Calculated properties

## Co2CrAl in Fm-3m, (111) surface, ending in half a plane of Al over Co
r²SCAN results
work function φ: 4.47 eV

## Ti$_{7}$Al$_{2}$O$_{15}$ (001) in C2/m, monoclinic, top layer a half layer of O, then 2 O
r²SCAN results
work function φ: 3.62 eV

## Ru$_{2}$WMg (110) in Fm$\bar{3}$m, cubic, top layer Ru2WMg, then Ru2WMg
r²SCAN results
work function φ: 4.48 eV

## Zn$_{2}$AuPd (001) in P4/mmm, tetragonal, top layer Zn, then Pd
r²SCAN results
work function φ: 3.59 eV